Si3≡C• + NH2 near the polar-face SiO2/4H-SiC interface, 1.0 Å from the SiO2/4H-SiC(000-1) C-face interface (interface 2), on the 4H-SiC side by HISS (remark: one site in one model; a lower structure may be missing; its depth differs with its charge; the same calculation in HSE06 missed its lab check) => ε(+1/0) − E_VBM, 4H-SiC 0.76 eV